{"compound": "Co₃Ir", "space_group": "Pmm2", "system": "biaxial ε∥ = +3%, (001) plane", "method": "GGA-PBE", "remark": "doubtful", "energy relative to the unstrained structure [meV atom⁻¹]": 25.07}
{"compound": "B2 MnPd", "space_group": "Pm-3m", "system": "-1% uniaxial strain along [001]", "method": "GGA-PBEsol", "total magnetic moment per atom [Bohr magnetons per atom]": 0.00}
{"compound": "GeO₆Zr₂", "space_group": "C222", "method": "optB88-vdW", "remark": "doubtful: it includes the strain energy of another functional's geometry", "ΔHf [eV per atom]": -2.81}
{"compound": "CoLi₂MnP₂", "space_group": "P4̄m2", "system": "biaxial ε∥ = +1%, (001) plane", "method": "GGA-PBEsol", "electronic DOS in a window of about ±0.2 eV centered on the Fermi energy [states/eV per atom]": 0.527, "energy relative to the unstrained structure [meV atom⁻¹]": 1.537, "avg. in-plane stress (+ = tension) [GPa]": 1.878}
{"compound": "AlGaO3", "space_group": "R3c", "method": "GGA-PBEsol", "ΔHf [eV per atom]": -2.55}
{"compound": "Pt₂Te₆V", "system": "2D sheet", "method": "r²SCAN", "vacuum work function [eV]": 5.10}
{"compound": "C₈GeSi₇", "space_group": "R3m", "method": "GGA-PBE", "cell volume per atom [Å³ per atom]": 10.7}
{"compound": "La2YScO6", "space_group": "Amm2", "method": "r²SCAN", "conduction-band effective mass [m_0]": 1.03}
{"compound": "δ-NW", "system": "biaxial ε∥ = +1%, (0001) plane", "method": "CHGNet 0.3.0 (machine-learned potential)", "lowest zone-centre optic mode frequency (negative when imaginary) [cm-1]": 265.5}
{"compound": "CdSSe₃Zn₃", "space_group": "R3m", "system": "[11̄00] axis strained uniaxially by -1%", "method": "revTPSS", "conduction-band effective mass [m_0]": 0.11}
{"compound": "CuAl2", "space_group": "I4/mmm", "system": "-1.2% biaxial strain in the (001) plane", "method": "AM05", "electronic DOS in a window of about ±0.2 eV centered on the Fermi energy [states/eV per atom]": 0.345, "mean magnitude of the group velocity on the Fermi surface [10⁵ m/s]": 11.36}
{"compound": "Fe₂NiPt", "space_group": "P3m1", "system": "keeping the Ru₂PtNi lattice", "method": "GGA-PBE", "total magnetic moment per atom [Bohr magnetons per atom]": 1.66}